Simulation summary

| Compound | Case | Functional | Remark | Distance from the Sr atom to its nearest neighbour, N (charge -2) [Å] | Displacement of the Sr atom from the lattice site (charge -2) [Å] |
|---|---|---|---|---|---|
| α-Si3N4 | strontium at the silicon position, on the 6c site with 4 N neighbours at a mean 1.74 Å | r2SCAN meta-GGA | this charge state isn't settled | 2.39 | 2.26 |